{"formula": "cubic Ti2MoIn (110)", "sg": "Fm-3m", "case": "slab: large", "xc": "DFT-r2SCAN", "adsorption energy of O by r2SCAN [eV]": -3.061}
{"formula": "orthorhombic SrPtCd (210)", "sg": "Pnma", "xc": "DFT-r2SCAN", "adsorption energy of O by r2SCAN [eV]": -0.08, "adsorption energy of OH by r2SCAN [eV]": -1.13, "adsorption energy of O less that of OH by r2SCAN [eV]": 1.06}